Computed values

compound; space group; case; method; remark; result
molybdenum iridium silicide MoIrSi; Imma; -; rVV10; -; density of states within about 0.2 eV of the Fermi energy 0.550 states/eV per atom
gold nickel oxide AuNiO2; R-3m; -; PBEsol+SOC; -; "density of states within about 0.2 eV of the Fermi energy 0.560 states/eV per atom; highest spin magnetic moment among all atomic sites 0.739 μB; maximum absolute local orbital moment 0.059 μB"
Ti5Cu intermetallic; Cmmm; lattice fixed to that of V5Cu; DFT-HSE06; -; density of states within about 0.2 eV of the Fermi energy 0.854 states/eV per atom
molybdenum iron silicide MoFe3Si2; P4/mmm; +1.6% uniaxial strain parallel to [001]; DFT (LDA); -; "density of states within about 0.2 eV of the Fermi energy 0.603 states/eV per atom; energy relative to the unstrained structure 2.775 meV/atom; axial stress under uniaxial loading (tensile positive) 4.782 GPa"
Sc2RuIn intermetallic; P4/mmm; -; SG4; -; "density of states within about 0.2 eV of the Fermi energy 0.350 states/eV per atom; mean Fermi speed 5.809 10⁵ m/s"
Sr3CaMg2; P4/mmm; -; HISS+SOC; -; density of states within about 0.2 eV of the Fermi energy 0.854 states/eV per atom
Mg3Y3AuSi2; P-62m; -; WC; -; density of states within about 0.2 eV of the Fermi energy 0.286 states/eV per atom
La2RuPd intermetallic; Fm-3m; -; HSE12; -; "density of states within about 0.2 eV of the Fermi energy 0.459 states/eV per atom; mean Fermi speed 5.105 10⁵ m/s"
Ag2Cu3In; P-62m; -; rSCAN; -; density of states within about 0.2 eV of the Fermi energy 0.287 states/eV per atom
TiRu7; Cmm2; -; rev-vdW-DF2; -; density of states within about 0.2 eV of the Fermi energy 0.903 states/eV per atom
barium iridium gold nitride Ba2IrAuN; P4/mmm; -; DFT-r2SCAN; -; density of states within about 0.2 eV of the Fermi energy 0.380 states/eV per atom
BaPt2Zn4 intermetallic; I4/mmm; -; DFT-PBEsol; -; "density of states within about 0.2 eV of the Fermi energy 0.390 states/eV per atom; arithmetic mean of the Voigt and Reuss shear moduli 42.79 GPa; Young's modulus E in the Hill approximation 113.9 GPa; single-crystal elastic constant C11 172.7 GPa; single-crystal elastic constant C12 100.7 GPa; single-crystal elastic constant C13 51.11 GPa"
VMoSi3Ge; Cm; +4.5% biaxial strain in the (100) plane; r2SCAN+SOC; -; "density of states within about 0.2 eV of the Fermi energy 0.366 states/eV per atom; energy relative to the unstrained structure 63.48 meV/atom; average of the two in-plane principal stresses (tension taken as positive) 15.42 GPa"
palladium silver carbide PdAgC2; P63/mmc; -; DFT-HSE06; -; "density of states within about 0.2 eV of the Fermi energy 0.338 states/eV per atom; arithmetic mean of the Voigt and Reuss shear moduli 40.02 GPa; Young's modulus E in the Hill approximation 110.9 GPa; single-crystal elastic constant C11 190.1 GPa; single-crystal elastic constant C12 135.1 GPa; single-crystal elastic constant C13 108.1 GPa"
Sb3GaN2As2; Amm2; on the lattice of In3GaN2As2; DFT-PBEsol; -; density of states within about 0.2 eV of the Fermi energy 0.452 states/eV per atom
nickel indium antimonide Ni2In2Sb; P-3m1; lattice fixed to that of Au2In2Sb; DFT-r2SCAN; -; density of states within about 0.2 eV of the Fermi energy 0.583 states/eV per atom
L12 Rh3Ta; -; -; LDA (VWN); -; "density of states within about 0.2 eV of the Fermi energy 0.541 states/eV per atom; mean Fermi speed 5.281 10⁵ m/s"
CuGePS; R3m; +1.12% shear strain between [1-100] and [11-20]; DFT (LDA); -; density of states within about 0.2 eV of the Fermi energy 0.078 states/eV per atom
calcium hafnium vanadium nitride Ca2HfVN4; P2/m; -; DFT (LDA); -; density of states within about 0.2 eV of the Fermi energy 0.400 states/eV per atom
Ta7Mo intermetallic; Cmmm; -2.4% equibiaxial strain in (010); WC; -; density of states within about 0.2 eV of the Fermi energy 1.189 states/eV per atom
AlSb; P63/mmc; +2% biaxial strain in the (0001) plane; WC; -; "density of states within about 0.2 eV of the Fermi energy 0.373 states/eV per atom; mean Fermi speed 8.424 10⁵ m/s"
Ca2Rh2Hg intermetallic; Immm; -; DFT-PBEsol; -; "density of states within about 0.2 eV of the Fermi energy 0.692 states/eV per atom; arithmetic mean of the Voigt and Reuss shear moduli 30.73 GPa; Young's modulus E in the Hill approximation 82.03 GPa; Poisson's ratio (Voigt–Reuss–Hill average) 0.335; polycrystalline longitudinal sound velocity 4.004 km/s; aggregate shear-wave velocity V_S 1.996 km/s"
LuRuIn5 intermetallic; P4/mmm; -; DFT-HSE06; -; "density of states within about 0.2 eV of the Fermi energy 0.306 states/eV per atom; arithmetic mean of the Voigt and Reuss shear moduli 42.41 GPa; Young's modulus E in the Hill approximation 108.3 GPa; single-crystal elastic constant C11 148.3 GPa; single-crystal elastic constant C12 35.85 GPa; single-crystal elastic constant C13 58.96 GPa"
ReFePt intermetallic; P3m1; -; DFT-PBEsol; not the ground state; "density of states within about 0.2 eV of the Fermi energy 1.092 states/eV per atom; mean Fermi speed 3.531 10⁵ m/s; spin polarization near E_F 0.23 %; arithmetic mean of the Voigt and Reuss shear moduli 138.7 GPa; Young's modulus E in the Hill approximation 350.6 GPa; single-crystal elastic constant C11 429.4 GPa"